Simulation summary

Compound & Symmetry & Functional & Remark & Result \\
\hline
Ca2 Cd1 S2 Se2 Zn1 & C2, #5 & r2SCAN & - & ε(0) 8 \\
Zn3Cd & R-3m & PBEsol & doubtful & average DOS within approximately ±0.2 eV of the Fermi level 0.338 states/eV per atom; Fermi-surface average of vF 10.49 10⁵ m/s \\